First-principles data

[r2SCAN+U] W3O8 in Pbam: partial DOS of W 5d states at EF per eV and W atom = 0.18, partial DOS of O 2p states at EF per eV and O atom = 0.024